{"compound": "Ge4Si11C", "space_group": "Cm", "system": "neutral Si vacancy (site 4 of 11), 32-atom cell", "method": "OFR2", "density of states within about 0.4 eV of the Fermi level [states/eV per atom]": 0.161}
{"compound": "Bi2Te3-type In2Te3", "space_group": "R-3m", "system": "Ta substituting for In, 7.14% Ta", "method": "HSE06", "density of states within about 0.4 eV of the Fermi level [states/eV per atom]": 0.158}
{"compound": "Ge1 Sb7 Ti4", "space_group": "Pm", "system": "neutral Ti vacancy (site 4 of 4), 24-atom supercell", "method": "PBEsol", "density of states within about 0.4 eV of the Fermi level [states/eV per atom]": 0.500}
{"compound": "NaBH3", "space_group": "P-1", "system": "(110) surface, 11.2 Å film", "method": "PBEsol", "surface energy [J/m²]": 0.17}
{"compound": "Hg1 Yb1", "space_group": "Pm-3m", "system": "Ti-on-Yb substitution, 1/16 substitution", "method": "PBEsol", "spin polarisation near the Fermi level [%]": 0.94}
{"compound": "Ca2 Ge3 Pt1", "space_group": "P6/mmm", "system": "Ba-on-Ca substitution (next to 8 Ge and 4 Pt), 1/8 substitution", "method": "HSEsol", "density of states within about 0.4 eV of the Fermi level [states/eV per atom]": 0.217}
{"compound": "La18Ir3Co2Ni", "space_group": "P-1", "method": "HSE06", "density of states within about 0.4 eV of the Fermi level [states/eV per atom]": 0.872}
{"compound": "NiPdZn10", "space_group": "Imm2", "method": "r2SCAN", "volume [Å³ per atom]": 13.5}